Within HISS, missing O atom with N added, near the boundary of amorphous HfO2 on amorphous SiO2 (2.0 Å into the amorphous HfO2 from interface 1) (remark: one site in one model; includes a wider rearrangement of the stack; the same calculation in HSE06 missed its lab check) is found to have a trap energy E_T − E_V for the +3/-1 transition, with respect to the a-HfO2 valence band of 2.03 eV. Within HSE, N substituting for O near the a-HfO2/a-InGa3Zn2O8 interface (2.3 Å into the amorphous InGa3Zn2O8 from interface 1, at a site bonded to 2 Ga + 1 In) (remark: one site in one model; the glass itself may hold the carrier; includes a wider rearrangement of the stack; not converged with the cell's size; this method missed its lab check) is found to have a trap energy E_T − E_V for the 0/-1 transition, with respect to the a-HfO2 valence band of 2.04 eV and an E_CBM(a-HfO2) − ε(0/-1) of 3.52 eV. O-vacancy defect near the interface of an amorphous HfO2 film on amorphous Al2O3 (5.0 Å into the amorphous Al2O3 from interface 1, at a site bonded to 3 Al) was studied in HISS (remark: one site in one model; a metastable level in HSE06; includes a wider rearrangement of the stack; not converged with the cell's size; an unsure charge correction; the same calculation in HSE06 missed its lab check), where its trap energy E_T − E_V for the +1/0 transition, with respect to the a-HfO2 valence band equals 3.99 eV. Within HSE, an In vacancy near the interface of HfO2 on In-terminated InAs(001) (0.2 Å into the InAs from interface 2, the lower cation-terminated (001) face of InAs against HfO2, at a site bonded to 2 As + 3 O) (remark: one site in one model; one charge is only metastable; includes a wider rearrangement of the stack; the defect moves or rebonds away from this site; not converged with the cell's size; this method missed its lab check) is found to have a trap energy E_T − E_V for the -2/-3 transition, with respect to the a-HfO2 valence band of 2.86 eV and an E_CBM(a-HfO2) − ε(-2/-3) of 2.70 eV.